First-principles data

a-InGaZnO4, Zn atom (bonded to 4 O; to 5 O without the defect; 3.19 Å from the defect) at an O vacancy holding two H (charge 0; as one H on metal and a hydroxyl; the missing O was bonded to 3 In; nearest metals In at 2.0 Å, In at 2.1 Å, In at 2.3 Å, Zn at 3.0 Å and Zn at 3.2 Å)
functional: LAK on r²SCAN geometries
remark: such values missed their lab check; a learned potential made the glass; it may ionize in a larger cell; includes a lasting rearrangement of the glass
nuclear quadrupole coupling constant C_Q of ⁶⁷Zn: 29.3 MHz

single Pd atom on S-deficient freestanding monolayer 1T-HfS2, with a closest pair of S atoms removed from the top and bottom surfaces
functional: rev-vdW-DF2 on r²SCAN+rVV10 geometries
remark: the same calculation in r2SCAN+rVV10 missed its lab check
binding energy at the global-minimum site with respect to the free atom, positive if bound: 4.98 eV
penetration transition-state energy vs. free atom: -3.67 eV
energy of the lowest-energy site referenced to the adatom on the pristine sheet: -1.57 eV
energy relative to an adatom on the pristine sheet at the transition state for passing through: -0.26 eV